{"formula": "α-cristobalite SiO2(101) with single silanols (one OH per surface Si) at 4.9 per nm²", "case": "reaction O-Hf(NEt2)3* + H2O + H2O → O-Hf(NEt2)2(OH)* + HNEt2 + H2O (co-reactant's ligand exchange; following O-H* + Hf(NEt2)4 → O-Hf(NEt2)3* + HNEt2; the grafted Hf is bonded to one O and one OH of the surface), in-plane supercell area 1.63 nm²", "xc": "RPBE//r²SCAN+rVV10", "remark": "not checked against measurements", "coadsorption energy of the two molecules prior to reaction (negative when bound) [eV]": -0.63, "reaction energy at the most stable site found, from separated reactants to separated products [eV]": -1.46}
{"formula": "dimerized Ge(100)-(2×1) with one terminal Ge-H bond per dimer atom", "case": "etch step (*Ge)2(*GeH)GeF + HF(g) + H2O(g) → (*Ge)2GeF2 + *GeH2 + H2O(g) (HF breaking the Ge-Ge dimer bond, with H2O as the proton's relay), A_cell = 1.28 nm²", "xc": "HSE06-D3(BJ)//r²SCAN+rVV10 with a ωB97M-V cluster correction", "remark": "not checked against measurements", "coadsorption energy E_coads of both reactant molecules (negative = bound) [eV]": -0.86, "reaction energy from separated reactants to separated products [eV]": -0.65, "final-state energy relative to the separated reactants (products still adsorbed) [eV]": -0.96, "E_des of the gaseous product [eV]": 0.31}
{"formula": "H-covered Si0.5Ge0.5(100) surface (2×1, 1 H on each dimer atom)", "case": "etch step (*Ge)(*GeH)(*Si)Si(OH) + H2O(g) + H2O(g) → (*GeH)(*Si)Si(OH)2 + *GeH + H2O(g) (H2O breaking the Si-Ge back bond, with a second H2O as the proton's relay), initial d(Si–O) = 1.66 Å, d(Si–Si) = 2.36 Å, d(Si–Ge) = 2.40 and 2.47 Å at the reacting Si, 2.40 Å bond cleaved, 1.22 nm² supercell", "xc": "rev-vdW-DF2//r²SCAN+rVV10", "remark": "not checked against measurements; one random arrangement of the alloy", "coadsorption energy E_coads of both reactant molecules (negative = bound) [eV]": -0.90, "reaction energy from separated reactants to separated products [eV]": -0.09, "reaction energy from separated reactants to separated products at the most favorable site found [eV]": -0.14, "final-state energy relative to the separated reactants (products still adsorbed) [eV]": -0.47, "E_des of the gaseous product [eV]": 0.37}
{"formula": "GaN(0001), with three F for every four top Ga atoms", "case": "etch step *GaF2 + *N + HF(g) + H2O(g) → *GaF2-F + *N-H + H2O(g) (HF splitting its H-F bond over GaF2 and N, with H2O as the proton's relay), 1.05 nm² slab cell", "xc": "RPBE//r²SCAN+rVV10", "remark": "not checked against measurements; the polar slab has an unscreened field", "coadsorption energy of the two molecules before reaction (negative = bound) [eV]": -1.88}
{"formula": "dimerized Si(100)-(2×1) with one terminal Si-H bond per dimer atom", "case": "etch step (*Si)2(*SiH)SiF + HF(g) + H2O(g) → (*Si)2SiF2 + *SiH2 + H2O(g) (HF breaking the Si-Si dimer bond, with H2O as the proton's relay; biaxially strained by +2%), A_cell = 1.23 nm²", "xc": "rev-vdW-DF2//r²SCAN+rVV10", "remark": "not checked against measurements", "coadsorption energy E_coads of both reactant molecules (negative = bound) [eV]": -0.77, "reaction energy from separated reactants to separated products [eV]": -1.48, "final-state energy relative to the separated reactants (products still adsorbed) [eV]": -1.69, "E_des of the gaseous product [eV]": 0.21}
{"formula": "β-Si3N4(0001) with 6.0 NH2 and 6.0 NH per nm²", "case": "reaction N-InMe2* + NH3 + NH3 → N-InMe(NH2)* + CH4 + NH3 (co-reactant's ligand exchange; following N-H* + InMe3 → N-InMe2* + CH4; the grafted In is bonded to one N and two NH2 of the surface), 1.50 nm² cell", "xc": "HSE06-D3(BJ)//r²SCAN+rVV10", "remark": "not checked against measurements", "coadsorption energy of the two molecules prior to reaction (negative when bound) [eV]": -0.80, "reaction energy from separated reactants to separated products [eV]": -0.49, "reaction energy at the most stable site found, from separated reactants to separated products [eV]": -0.63, "reaction energy excluding product desorption (separated reactants to adsorbed products) [eV]": -1.18, "ΔE_des for release of both gas-phase products [eV]": 0.68}
{"formula": "AlN(10-10), outermost Al atoms each bonded to one NH2, outermost N atoms each bonded to one H", "case": "reaction N-AlMe(OiPr)* + NH3 + NH3 → N-Al(NH2)(OiPr)* + CH4 + NH3 (co-reactant's ligand exchange; following N-H* + AlMe2(OiPr) → N-AlMe(OiPr)* + CH4; the grafted Al is bonded to one N and one NH2 of the surface), in-plane supercell area 0.93 nm²", "xc": "rev-vdW-DF2//r²SCAN+rVV10", "remark": "not checked against measurements", "coadsorption energy of the two molecules prior to reaction (negative when bound) [eV]": -0.80, "reaction energy from separated reactants to separated products [eV]": -0.29, "reaction energy at the most stable site found, from separated reactants to separated products [eV]": -1.07, "reaction energy excluding product desorption (separated reactants to adsorbed products) [eV]": -0.91, "ΔE_des for release of both gas-phase products [eV]": 0.61}
{"formula": "aminated monoclinic-phase HfO2(001) whose surface holds 3.8 bridging NH2 and 3.8 bridging OH per nm²", "case": "etch step *Hf + *NH2 + HCl(g) + H2O(g) → *Hf-Cl + H2O(g) + NH3(g) (HCl turning NH2 into NH3, with H2O as the proton's relay), 1.06 nm² slab cell", "xc": "r²SCAN+rVV10", "remark": "not checked against measurements; the surface is metastable, as it has a lower form", "coadsorption energy of the two molecules before reaction (negative = bound) [eV]": -1.20, "reaction energy from the separated reactants to the separated products [eV]": -0.20, "reaction energy from the separated reactants to the separated products, at the best site found [eV]": -0.58, "E(adsorbed products) − E(separated reactants) [eV]": -1.85}
{"formula": "InP(100)-(2×2), ending in P dimers with one H each", "case": "etch step *In + *PH + HF(g) + NH3(g) → *In-F + *PH-H + NH3(g) (HF splitting its H-F bond over In and PH, with NH3 as the proton's relay), 1.39 nm² cell", "xc": "ωB97M-V//r²SCAN+rVV10", "remark": "not checked against measurements", "coadsorption energy of the two molecules before reaction (negative = bound) [eV]": -1.12, "reaction energy from the separated reactants to the separated products [eV]": -0.58, "E(adsorbed products) − E(separated reactants) [eV]": -0.86, "E_des(product) [eV]": 0.29}